formula; symmetry; theory; remark; result
Ni2La2GeSi; P4mm, No. 99; r²SCAN; -; "plasma frequency 3.02 eV; rms Fermi velocity 3.14 ×10⁵ m/s; resistivity times mean free path 19.3 ×10⁻¹⁶ Ω m²; lowest plasma frequency 2.64 eV; highest plasma frequency 3.20 eV; resistivity times mean free path along best axis 17.5 ×10⁻¹⁶ Ω m²"
Ga2Zn9Sc3; Immm, No. 71; r²SCAN; -; "unscreened plasma energy of free electrons 4.31 eV; least unscreened plasma energy over polarisations 3.87 eV; lowest plasmon 13.62 eV; plasmonic quality −ε1/ε2 at 633 nm 0.15; sunlight absorbed by an opaque piece 39 %; daylight through a 10 nm film 24 %"
GaBa4Br3; P2/c, No. 13; HSE06; -; theoretical band gap 0.00 eV
Ni4MgB; P6/mmm, No. 191; r²SCAN; -; "unscreened plasma energy of free electrons 3.89 eV; least unscreened plasma energy over polarisations 3.64 eV; lowest plasmon 12.93 eV; plasmonic quality −ε1/ε2 at 633 nm 0.42; sunlight absorbed by an opaque piece 36 %; daylight through a 10 nm film 27 %"
Li2Al2CrSbO8; Cm; r2SCAN+U; -; net magnetic moment 0.00 μB/atom
InEuBr3; Cmcm, No. 63; r2SCAN+rVV10 shifted to the HSE06 gap; -; "refractive index at long wavelengths 1.96; electronic permittivity 3.85; refractive index at 589 nm 2.04; birefringence at long wavelengths 0.048; birefringence at 589 nm 0.069; onset of direct absorption at 1 per μm 2.68 eV"
Ag2Ru2La7; Cmmm, No. 65; r²SCAN; -; "absorption of a small sphere in water (400 to 700 nm) 17 μm²/μm³; absorption of a small sphere in water (700 to 1350 nm) 6.5 μm²/μm³"
RuTeSe; Fdd2, No. 43; r2SCAN shifted to the HSE06 gap; -; "refractive index at long wavelengths 4.03; electronic permittivity 16.2; refractive index at 589 nm 4.94; birefringence at long wavelengths 0.422; birefringence at 589 nm 0.808; onset of direct absorption at 1 per μm 1.48 eV"
Mn2USi2; I4/mmm, No. 139; r²SCAN; -; "states at the Fermi level per eV per atom of its element (U 6d) 0.28; states at the Fermi level per eV per atom of its element (U 5f) 0.67; states at the Fermi level per eV per atom of its element (Mn 3d) 0.34; states at the Fermi level per eV per atom of its element (Si 3p) 0.096"
CaNb10O18; Pc; r²SCAN; -; "electron density of states mass 1.2 m_e; effective density of conduction states at 300 K 3.2e+19 per cm³; distance to the next conduction band 0.38 eV; hole mass 2.5 m_e; hole density of states mass 2.3 m_e; effective density of valence states at 300 K 8.9e+19 per cm³"
Pd2HfGa; P63/mmc; r²SCAN; -; bulk modulus 168 GPa
RuScH3; Cmc21, No. 36; r²SCAN; -; "electrons per atom (filled shells, Sc 3d) 1.8; band centre from the valence band top (filled shells, Sc 3d) -2.70 eV; electrons per atom (filled shells, Ru 4d) 7.5; band centre from the valence band top (filled shells, Ru 4d) -2.10 eV; electrons per atom (filled shells, H 1s) 1.2; band centre from the valence band top (filled shells, H 1s) -5.70 eV"
AlLa5Si2O13; Pm, No. 6; r²SCAN; -; "gap slope with pressure 30.7 meV/GPa; theoretical gap slope with log volume -3.92 eV; theoretical least direct gap slope with log volume -3.92 eV; hydrostatic bulk modulus 128 GPa"
ordered TiIn0.2Ga0.8; P4/mmm, No. 123; r²SCAN; -; "interband ε2 (3 eV) 13; interband ε2 (5 eV) 14"
PaPm2Rb2S6; C2/m, No. 12; HSE06; 4f levels left out; theoretical band gap 1.88 eV
Na3YBr6 (sodium yttrium bromide); P21/c, No. 14; r2SCAN+rVV10; -; "gap slope with pressure -26.7 meV/GPa; theoretical gap slope with log volume 0.56 eV; theoretical least direct gap slope with log volume 0.68 eV; hydrostatic bulk modulus 21.0 GPa"
Ca2NiZn3Ga4; P-4m2; r²SCAN; -; "permittivity at 633 nm (ε1) -13; permittivity at 633 nm (ε2) 16"
Pu3CrNa3S8; R-3m, No. 166; r²SCAN; -; "nearest neighbours (Cr–S) 2.49 Å; nearest neighbours (Pu–S) 2.76 Å; nearest neighbours (Na–S) 2.88 Å"
LiFrI2; P4/nmm, No. 129; r2SCAN+rVV10; -; mean electron effective mass 0.32 m_e
AuCoFe2N; P4/mmm, No. 123; r²SCAN; -; "electrons per atom (filled shells, N 2p) 4.4; band centre from the Fermi level (filled shells, N 2p) -6.54 eV"
Al2TlLiBr8; P-3, No. 147; r2SCAN+rVV10; -; "mean Bader charge (Li) 0.91 e; mean Bader charge (Tl) 0.78 e; mean Bader charge (Al) 2.36 e; mean Bader charge (Br) -0.80 e"
Al16Co3La4; P4/mmm, No. 123; r²SCAN; -; "permittivity at 633 nm (ε1) 7.5; permittivity at 633 nm (ε2) 26"
Zn11NiSr; C2/m, No. 12; r²SCAN; -; "colour CIELAB (L*) 86; colour CIELAB (a*) -1; colour CIELAB (b*) -1; colour CIELAB (C*) 2"
Ga2Pt2LaSr; P-3m1, No. 164; r²SCAN; -; "interband ε2 (0.5 eV) 56; interband ε2 (0.75 eV) 52; interband ε2 (1 eV) 35; interband ε2 (1.25 eV) 21; interband ε2 (1.5 eV) 15; interband ε2 (2 eV) 7.0"